Calculated properties

Calculations on the reaction O-H* + HfCp(NMe2)3 → O-Hf(C5H5)(NMe2)2* + HNMe2 (HfCp(NMe2)3 = (cyclopentadienyl)tris(dimethylamido)hafnium) at a full inhibitor layer of butyltrihydroxysilane (bound by Si(nBu)(OH)3 + H* → SiC4H11O2* + H2O; 2.8 per nm²) on amorphous SiO2 with 4.1 OH per nm² (1.45 nm² cell) with ωB97M-V//r2SCAN+rVV10 (remark: not checked against measurements; one patch of a glass that a learned potential made; the separated products may be too high; the slab has a lower form) yield an energy of the separated products relative to the separated reactants of -0.49 eV.
With optB88-vdW//rev-vdW-DF2, we obtain for the reaction cyclo[CCCHCHCHCH]* → CCHCHCHCHC* on Ru/Si-terminated CsCl-type RuSi(110) (remark: not checked against measurements) a reaction energy at infinite separation of the adsorbed species of 0.64 eV.
With RPBE//rev-vdW-DF2, we obtain for the reaction MoO2I2* + Si* → MoO2I* + SiI* on Mo(110) (remark: this method puts whole depositions too far uphill; a bond is so stretched that an adsorbate may be little more than its pieces) a reaction energy at infinite separation of the adsorbed species of 0.53 eV.
With rev-vdW-DF2//r2SCAN+rVV10, we obtain for the reaction Mo(MeCp)(CO)2(NO) → O* + C8H7MoNO2* (Mo(MeCp)(CO)2(NO) = dicarbonyl(methylcyclopentadienyl)(nitrosyl)molybdenum) at a full inhibitor layer of bis(dimethylamino)dimethylsilane (bound by SiMe2(NMe2)2 → SiC4H12N* + C2H6N*; 1.3 per nm²), less one molecule per cell, on clean tungsten (110) surface (lateral cell area: 1.48 nm²) (remark: not checked against measurements) an energy change of reaction from isolated reactants to adsorbed products of -9.91 eV.
Calculations on the etch step *AlI + *I → AlI2(g) (the Al is an adatom, and takes I from the terrace) on Al(111) + 0.9 I nm⁻² (terrace) (lateral cell area of 1.10 nm²) with rev-vdW-DF2//r2SCAN+rVV10 (remark: not checked against measurements; the open-shell product is less sure) yield a ΔEr for forming the separated products of 2.11 eV and a product desorption energy of 2.38 eV.
With r2SCAN+rVV10//rev-vdW-DF2, we obtain for the reaction HCl* → Cl* + H* on Al-terminated RuAl(100) precovered with 20.5 O per nm² (simulation cell of 1.07 nm² in the surface plane) (remark: not checked against measurements; the surface itself rearranges; the layer rearranges into a lower form than its reference; an adsorbed state may be short-lived; the layer has a lower arrangement that the search missed; may include a further rebuilding of the surface) a reaction energy at infinite separation of the adsorbed species of -1.77 eV.
Calculations on the reaction MoOF4 → MoOF3* + F* at a full inhibitor layer of acetylacetone (enol) (bound by Hacac + NH2* → C5H7O2* + NH3; 3.4 per nm²), less one molecule per cell, on amorphous Si3N4 with surface densities of 4.3 NH2 and 4.3 NH per nm² (lateral cell area: 1.16 nm²) with optB88-vdW//r2SCAN+rVV10 (remark: not checked against measurements; its edge-sharing tetrahedra may be unusually reactive; one patch of a glass that a learned potential made; other bonds change too; the slab has a lower form) yield an energy change of reaction from isolated reactants to adsorbed products of -1.35 eV.
With optB88-vdW//rev-vdW-DF2, we obtain for the reaction hfac* + N2H4* → Hhfac* + NH2NH* on Ir(211) (Hhfac: hexafluoroacetylacetone (enol), hfac: hexafluoroacetylacetonate) (remark: not checked against measurements) a reaction energy at infinite separation of the adsorbed species of -0.09 eV.